DFT results

r²SCAN+rVV10 predicts that Ba₂InAsO [P2₁/m] has an effective mass of electrons along the crystallographic b axis of 0.17 m₀, a conduction-band effective mass at 7° from the a axis of 0.62 m₀ and an electron effective mass along a direction 7° from the reciprocal axis c* of 1.2 m₀. r²SCAN+U predicts that K3Zn2MnF9 [P4/mmm] has an effective mass of conduction electrons within the a–b plane of 0.50 m₀ and an electron effective mass along c of 0.67 m₀. r²SCAN+rVV10 gives C₂₁H₁₄NOP [P2₁] an effective mass of electrons along the crystallographic b axis of 11 m₀ and an electron effective mass along a direction 6° from the reciprocal axis c* of 36 m₀. DFT-r2SCAN predicts that SrBi₂O₃(TeO₃) [R3] has an effective mass of conduction electrons within the a–b plane of 0.84 m₀ and an electron effective mass along c of 7.9 m₀.